Calculated properties

Calculations on P₂TeS₆ in #146 with r²SCAN+rVV10 and r²SCAN (remark: signs depend on the cell's orientation) yield a d11 of -4.0 pC/N, a d14 of 98.1 pC/N, a d15 of -33.9 pC/N, a d22 of 46.6 pC/N, a d31 of 0.2 pC/N and a d33 of -2.6 pC/N.
With r²SCAN+U and HSE06, we obtain for BaNiF4 in Cmc21 (remark: signs depend on the cell's orientation) a d15 of -0.1 pC/N, a d24 of 27.8 pC/N, a d31 of 3.4 pC/N, a d32 of -0.8 pC/N and a d33 of -8.0 pC/N.
Calculations on La₃MnGaSe₇ in #173 with r²SCAN+rVV10 and HSE06 (remark: signs depend on the cell's orientation) yield a d14 of -1.6 pC/N, a d15 of 3.9 pC/N, a d31 of 26.2 pC/N and a d33 of -64.2 pC/N.
With r²SCAN+rVV10 and HSE06, we obtain for KCeSiS₄ in #4 (remark: signs depend on the cell's orientation) a d14 of -2.1 pC/N, a d16 of -3.8 pC/N, a d21 of 2.9 pC/N, a d22 of 17.6 pC/N, a d23 of -7.1 pC/N and a d25 of -0.6 pC/N.